Computed values

Crystal	Space group	System	Theory	Remark	Result
Hf2TaIr	P4/mmm	-	SevenNet-l3i5 (machine-learned potential)	doubtful: it relaxed to a cell whose proportions differ from the given one's by over 8%	formation energy -0.52 eV/atom
hexagonal MgSc5	P-6m2	Lu dopant on a Sc site (site 1 of 3), 1 in 20	DFT-PBEsol	-	substitution energy 0.07 eV
hexagonal Y3NiGa3Si2(10-10) surface	P-62m	11.8 Å film	DFT (LDA)	doubtful: it includes the strain energy of another functional's geometry	surface energy 1.33 J/m2
ZrRhPdAl	I-4m2	(100) surface, 8.3 Å film	DFT-r2SCAN	-	calculated band gap 0.00 eV
RhSbS3	P21/m	-	PET-MAD-S 1.6+D3(BJ) (machine-learned potential)	-	lowest optical phonon at the zone centre (negative if imaginary) 64.32 cm⁻¹
Ga2S2Te	I41md	Fe substituting for Ga, 1 in 16	DFT-r2SCAN	-	substitution energy 1.26 eV
rhombohedral Mn4CoTe6	R-3	-	DFT-HSE06	doubtful	volume 25.3 Å³/atom
rhombohedral NdTlSe2(11-20) surface	R-3m	4.2 Å film	DFT-PBEsol	not the ground state	ionization energy 4.45 eV
monoclinic Pd2NiF8(100) surface	C2/m	8.9 Å film	DFT-PBEsol	not the ground state; doubtful	surface energy 0.77 J/m2
monoclinic MgCu8In3	Cm	Ge dopant on an In site (next to 12 Cu, 1 In and 3 Mg), 1 in 9	DFT-HSE06	-	density of states within about 0.4 eV of the Fermi level 0.275 states/eV per atom
WCo4Al	P-3m1	(10-10) surface, 8.0 Å film	WC	doubtful	work function 4.31 eV
monoclinic HgZnSe2(010) surface	Cm	4.1 Å film	DFT-HSE06	-	surface energy 0.17 J/m2